Computed values

Calculations on N on O's site in bixbyite In2O3 [Ia-3] (net spin 0 μB at charge +1 and 1 μB at charge 0) with DD-r2SCAN (remark: one charge is never the lowest (negative U); a lower electronic state was found; one vibration describes it poorly; from an extrapolated curve; such values missed their lab check) yield a Huang-Rhys parameter for charge state 0, from the relaxed geometry of charge state +1 of 110.
Calculations on carbon on the oxygen site adjacent to carbon on the oxygen site in corundum (Al₂O₃) (charge state 0, C1 symmetry) with HSE06 at r2SCAN's lattice yield a carbon–carbon bond distance in the defect centre of 1.428 Å.